With evGW0@r2SCAN, we obtain for Li2HgGeS2Se2 in #42 (+1% biaxial strain parallel to (001)) a calculated lowest direct band-gap energy E_dir of 2.642 eV.
With DFT-HSE06, we obtain for In2B4PSb5 in #156 (+1.5% biaxial strain parallel to (0001)) a calculated electronic band gap of 0.00 eV.
With DFT-PBEsol, we obtain for W2B in #140 (-1.5% strain applied along the [001] axis) a D(E) averaged from about 0.2 eV below to about 0.2 eV above EF of 0.587 states/eV per atom, a total energy per atom referenced to zero strain of 3.569 meV per atom and a uniaxial tensile stress (negative in compression) of -6.304 GPa.
Calculations on Cs4MgCdSi2 in C2/m with DFT-r2SCAN yield an atomic volume of 41.6 A^3/atom.
Calculations on In3Ga2BSb6 in #156 with PET-OMAD-S (machine-learned potential) yield a G_VRH of 21.48 GPa, a Hill Young's modulus EH of 56.03 GPa, a C11 of 74.32 GPa, a C12 of 30.88 GPa, a C13 of 31.03 GPa and a C33 of 98.49 GPa.
With SOGGA, we obtain for W4Pd5Pt3 in #5 a ΔHf of -0.24 eV atom⁻¹.
Calculations on GdNiPd3In in #160 with DFT-PBEsol yield a D(E) averaged from about 0.2 eV below to about 0.2 eV above EF of 0.567 states/eV per atom, a near-EF spin polarization of 0.57 % and a max. atomic spin moment ms of 6.971 μB.
Calculations on In3Lu4Ga in P4/mmm with DFT-PBEsol yield an optical reflectance for 589 nm light of 54.84 %, a refractive index at 589 nm of 3.068, an extinction coefficient at 589 nm of 3.260, a refractive index at 193 nm of 1.155 and an extinction coefficient at 193 nm of 2.219.
Calculations on Ti4InSnC2 in #187 with HSEsol yield a D(E) averaged from about 0.2 eV below to about 0.2 eV above EF of 0.277 states/eV per atom, a G_VRH of 117.0 GPa, a Hill Young's modulus EH of 281.2 GPa, a C11 of 326.7 GPa, a C12 of 89.46 GPa and a C13 of 70.59 GPa.
Calculations on Li3SeH in #221 (+1% biaxial strain parallel to (111)) with DD-RSH-CAM yield a calculated electronic band gap of 4.98 eV.
With rSCAN, we obtain for AlPGeS in #156 a conduction-band effective mass of 0.52 mₑ.
With MACE-MPA-0+D3(BJ) (machine-learned potential), we obtain for AlBr2I in C2/m a bulk elastic modulus of 19 GPa.